Computed values

hydrogen interstitial (H_i) in a-In-Ga-Mg-O with In:Ga:Mg = 1:1:1, mean value for oxygen positions surrounded by 1 In, 1 Ga and 2 Mg / r²SCAN (remark: a learned potential made the glass; not checked against measurements) / energy relative to the average O site, charge +1: 0.06 eV
H interstitial in amorphous In-Sn-O (In:Sn = 5:1), averaged over the O sites of 1 In + 2 Sn type / r²SCAN (remark: a learned potential made the glass; not checked against measurements) / energy relative to the average O site, charge +1: 0.17 eV
hydrogen interstitial (H_i) in a-In-W-Zn-O with In:W:Zn = 3:1:2, average for O sites with 1 Zn nearest neighbors / r²SCAN (remark: a learned potential made the glass; not checked against measurements) / energy relative to the average O site, charge +1: 0.15 eV